Mn3N in Cmmm, #65 by r2SCAN → magnetic moment 0.1 μB per atom
Ba2Sr2AuBi2 in R-3m, #166 by r2SCAN+rVV10 → magnetic moment 0.0 μB per atom
Mg4SnGe11Se24 in P312, #149 by r2SCAN → magnetic moment 0.0 μB per atom
Na2ZrO3 in C2/m, #12 by r2SCAN → magnetic moment 0.0 μB per atom
Sr2CaONF in Imm2 by r2SCAN → magnetic moment 0.0 μB per atom
Ag2ScInS4 in I-4, #82 by r2SCAN+rVV10 → magnetic moment 0.0 μB per atom
CsSc2ThTe2 in P4mm, #99 by r2SCAN → magnetic moment 0.0 μB per atom
KY3In2Se6 in C2/m, #12 by r2SCAN → magnetic moment 0.0 μB per atom
ScZr2O2 in P-3m1, #164 by r2SCAN → magnetic moment 0.0 μB per atom
In11IrSi12Se36 in P321, #150 by HSE06+D3 → magnetic moment 0.0 μB per atom
SrCaCdF6 in P-3m1, #164 by r2SCAN → magnetic moment 0.0 μB per atom
La5Nb2O12 in C2/m by r2SCAN → magnetic moment 0.0 μB per atom